Be2NiCo (space group Fm-3m, No. 225); r²SCAN+rVV10; formation energy -0.35 eV per atom
Ga12HgRb4Sb6P4 (space group I-43m, No. 217), temperature: 900, bands: hse06, carriers: electrons, doping: 19; perturbation theory (r²SCAN); electronic permittivity, as AMSET was given it 14.2
GaScZnS4 (space group I-4, No. 82); DFT-r2SCAN; bulk modulus 43 GPa
Ni2MgGe (space group Fm-3m, No. 225), spin-orbit: if heavy; DFT-r2SCAN; resistivity at 300 K of a square wire 8 nm wide in r2SCAN, with any correction for spin-orbit coupling 27.9 μΩ cm
HgCd3Sb3As2P3 (space group P21); strained cells' levels (r²SCAN, without spin-orbit coupling); electrons' deformation potential 3.0 eV
Al2La3I4 (space group P3m1, No. 156); DFT-r2SCAN; ratio of the second-greatest to the greatest of the three principal plasma energies 1; share of sunlight that a flat surface absorbs 71 %; transmittance of daylight through a film 200 nm thick 0.00 %; plasmonic quality −ε1/ε2 at 555 nm 0.00; reflectance at 555 nm 22 %; contrast of the reflectance between polarisations at 555 nm 1 points
WBaO3F2 (space group Pm, No. 6); DFT-r2SCAN; bulk modulus 45 GPa
(110)-oriented Al3Ir5 surface (space group P4/mmm, No. 123); DFT-r2SCAN; surface energy 2.19 J/m²